Crystal; Symmetry; Method; Result
C24H32N6O2S4; P-1, No. 2; r2SCAN+rVV10 shifted to the HSE06 gap; "589 nm refractive index for polarization 47° off the c-axis 1.76; refractive index for 589 nm light polarised at an angle of 33° to the b-axis 1.94; 589 nm refractive index along an indicatrix axis inclined at 33° to a 2.47"
Cr2MnCoO6; R3, No. 146; r2SCAN+U; elastic constant C15 -2.4 GPa